Calculated properties

| formula | system | functional | remark | log₁₀ of the equilibrium fractional surface coverage of the undissociated molecule at 250 °C, reactions excluded |
|---|---|---|---|---|
| methylated amorphous SiO2 with 2.8 × 10¹⁴ Si-CH3/cm² and 1.4 × 10¹⁴ OH/cm² (SiOCH model) | p-toluidine adsorbed, surface cell area 1.45 nm², p = 10 Pa | transition-state theory on ωB97M-V//r²SCAN+rVV10 | not checked against measurements; one patch of a glass that a learned potential made; the slab may have a lower form | -4.4 |